Within transition-state theory on r2SCAN+rVV10, the reaction SiCl4(g) → SiCl3* + Cl* (dissociative adsorption) at two neighbouring top atoms (bare Si and bare Si) on otherwise H-saturated Si(111) (lateral cell area of 1.15 nm²) (remark: this method missed its lab check on barriers) is found to have a log10(k/s⁻¹) from the adsorbed state at 800 °C of 9.8 and a log10(k/s⁻¹) from the adsorbed state at 1000 °C of 10.2.